formula; symmetry; functional; sizes of spin moments (with spin-orbit coupling, Ir) [μB]
Sr2PdIrO6; No. 12; r2SCAN meta-GGA; 0.96